DFT results

crystal; case; functional; remark; result
adlayer of atomic F on Al-terminated D023-ZrAl3(110); periodic surface cell of 1.47 square nanometres; rev-vdW-DF2; "not checked against measurements; the surface itself rearranges; lies above a mixture of thinner and denser layers in rev-vdW-DF2"; "E_f per adsorbate at 8.2 nm⁻² (average, referenced to F2(g)) -4.39 eV; E_f per adsorbate at 10.2 nm⁻² (average, referenced to F2(g)) -4.41 eV; E_f per adsorbate at 12.2 nm⁻² (average, referenced to F2(g)) -4.46 eV"
adlayer of acac on Al/Cu-terminated η2-CuAl(001) (axes b < c < a); 1.48 nm² cell, acac: acetylacetonate; optB88-vdW//rev-vdW-DF2; not checked against measurements; "average formation energy per adsorbate at a coverage of 0.7 nm⁻², relative to gas-phase CH4, H2O and H2 2.62 eV; average formation energy per adsorbate at a coverage of 1.4 nm⁻², relative to gas-phase CH4, H2O and H2 2.60 eV; average formation energy per adsorbate at a coverage of 2.0 nm⁻², relative to gas-phase CH4, H2O and H2 2.61 eV; average formation energy per adsorbate at a coverage of 2.7 nm⁻², relative to gas-phase CH4, H2O and H2 2.61 eV; average formation energy per adsorbate at a coverage of 3.4 nm⁻², relative to gas-phase CH4, H2O and H2 2.79 eV; average formation energy per adsorbate at a coverage of 4.1 nm⁻², relative to gas-phase CH4, H2O and H2 3.19 eV"
HCOO overlayer on Rh(100); periodic surface cell of 1.16 square nanometres; r2SCAN+rVV10//rev-vdW-DF2; -; "average formation energy per adsorbate at a coverage of 0.9 nm⁻², relative to gas-phase H2O, CH4 and H2 1.09 eV; average formation energy per adsorbate at a coverage of 2.6 nm⁻², relative to gas-phase H2O, CH4 and H2 1.06 eV; average formation energy per adsorbate at a coverage of 4.3 nm⁻², relative to gas-phase H2O, CH4 and H2 1.04 eV; average formation energy per adsorbate at a coverage of 5.2 nm⁻², relative to gas-phase H2O, CH4 and H2 1.03 eV; average formation energy per adsorbate at a coverage of 6.9 nm⁻², relative to gas-phase H2O, CH4 and H2 1.06 eV; average formation energy per adsorbate at a coverage of 7.7 nm⁻², relative to gas-phase H2O, CH4 and H2 1.37 eV"
adlayer of CH3CH(CH2)CH3 on the Al-terminated (10-11) surface of Ni2Al3; periodic surface cell of 1.21 square nanometres; r2SCAN+rVV10//rev-vdW-DF2; not checked against measurements; "average formation energy per adsorbed species at 0.8 per square nanometre, relative to CH4 and H2 in the gas phase 1.81 eV; average formation energy per adsorbed species at 1.7 per square nanometre, relative to CH4 and H2 in the gas phase 1.80 eV; average formation energy per adsorbed species at 2.5 per square nanometre, relative to CH4 and H2 in the gas phase 1.84 eV; average formation energy per adsorbed species at 3.3 per square nanometre, relative to CH4 and H2 in the gas phase 1.87 eV; average formation energy per adsorbed species at 4.1 per square nanometre, relative to CH4 and H2 in the gas phase 1.96 eV; average formation energy per adsorbed species at 5.0 per square nanometre, relative to CH4 and H2 in the gas phase 2.28 eV"